Calculated properties

RPBE//rev-vdW-DF2 gives Mo((CH3)3CN)2(N(CH3)2)2 adsorbed on Mo(110) precovered with 5.7 CH3 per nm² (1.75 nm² cell) (remark: the same calculation in rev-vdW-DF2 missed its lab check on clean surfaces) an adsorption energy (negative values indicate binding) of 0.57 eV. RPBE//rev-vdW-DF2 predicts that Si2Cl6 adsorbed on Si-terminated TaSi2(10-12) precovered with 2.6 N(CH3)2 per nm² (1.53 nm² cell) (remark: the same calculation in rev-vdW-DF2 missed its lab check on clean surfaces) has an adsorption energy (negative values indicate binding) of 0.32 eV and a change in adsorption energy relative to the clean surface (positive = weaker binding) of -0.09 eV. RPBE//rev-vdW-DF2 predicts that RuO4 adsorbed on Al-terminated RuAl(100) precovered with 16.7 H per nm² (1.07 nm² of surface per periodic cell) (remark: the same calculation in rev-vdW-DF2 missed its lab check on clean surfaces; the surface itself rearranges; the layer rearranges into a higher form than its reference, and a lower one may exist) has an adsorption energy (negative values indicate binding) of -5.32 eV and a change in adsorption energy relative to the clean surface (positive = weaker binding) of 0.91 eV. HSE06-D3//r²SCAN+rVV10 predicts that MeOH adsorbed on Si(111), with one OH on each top Si atom (non-dissociative adsorption, θ = 0.87 nm⁻²) (remark: not checked against measurements; an idealized termination) has an E_ads (negative for stable adsorption) of -0.78 eV. ωB97M-V//r²SCAN+rVV10 gives TaCl5 adsorbed on chlorinated monoclinic HfO2(-111), with 2.3 terminal Cl and 6.9 bridging Cl per nm² (coverage 0.76 per nm², intact) (remark: not checked against measurements) an E_ads (negative for stable adsorption) of -0.80 eV. RPBE//rev-vdW-DF2 predicts that Ru(acac)3 adsorbed on Ru(0001) precovered with 15.7 Si per nm² (1.59 nm² cell, acac: acetylacetonate) (remark: the same calculation in rev-vdW-DF2 missed its lab check on clean surfaces; the search may have missed a lower arrangement of the layer) has an adsorption energy (negative values indicate binding) of 0.72 eV and a change in adsorption energy relative to the clean surface (positive = weaker binding) of -0.33 eV. RPBE//rev-vdW-DF2 gives CoH(PF3)4* on Si-terminated CoSi2(111) precovered with 6.1 Si*/nm² (1.49 nm² of surface per periodic cell) (remark: the same calculation in rev-vdW-DF2 missed its lab check on clean surfaces) an adsorption energy (negative values indicate binding) of 0.34 eV and a change in adsorption energy relative to the clean surface (positive = weaker binding) of 0.07 eV. r²SCAN+rVV10//rev-vdW-DF2 predicts that SiH3Cl adsorbed at Co/Si-terminated CoSi(100) with 0.6 nm⁻² of pre-adsorbed iPr-dad (1.56 nm² cell, iPr-dad: 1,4-diisopropyl-1,4-diazabutadiene) (remark: the same calculation in rev-vdW-DF2 missed its lab check on clean surfaces; it may split as it lands; the slab's lower magnetic state isn't used) has an adsorption energy (negative values indicate binding) of -1.95 eV. r²SCAN+rVV10 gives acetic acid adsorbed on bare tetragonal SrTiO3(001), TiO2-ended (non-dissociative adsorption, θ = 0.83 nm⁻²) (remark: the real surface's reconstruction is left out; at best metastable, as a reacted form is lower in r2SCAN+rVV10) an E_ads (negative for stable adsorption) of -1.31 eV.